We ran MACE-MPA-0 (machine-learned potential) on Pt substituting for Nb in LiNbO2 in P63/mmc (1 in 8) and found that its substitution energy is 4.61 eV.
When Ag₃NbS₂Se₂ in Cmm2, #35 is calculated with DD-r²SCANH, the computed widest gap near the Fermi level is 2.845 eV and the computed gap between filled and empty levels is 2.845 eV.
When the (010) face of nickel metavanadate in Amm2, #38 (5.3 Å film) is calculated with HSEsol, the computed band gap is 3.70 eV.
We ran vdW-DF-cx on the (110) face of full-Heusler NbNi₂Ga (6.3 Å film) (remark: doubtful: it includes the strain energy of another functional's geometry) and found that its surface energy is 2.35 J/m2.
We ran HISS+SOC on a (100) film of ScAuAg (about 9 Å thick, with Zn for the outermost Ag) and found that its work function is 3.68 eV.
When the (101̄0) face of Sr-Mg compound Sr₅Mg in P6̄2m, #189 (18.2 Å film) is calculated with PET-OMat-S (machine-learned potential), the surface energy is 0.31 J/m2.
When the (100) face of calcium ruthenium rhodium carbide (CaRuRhC₂) in I4̄m2, #119 (14.8 Å film) is calculated with SOGGA, the work function is 4.66 eV.
We ran r²SCAN+SOC on a cadmium substitutional on aluminum in Zr-Ru-Al compound ZrRuAl in P31m, #157 (1 in 9) and found that its density of states within about 0.4 eV of the Fermi level is 0.664 states/eV per atom.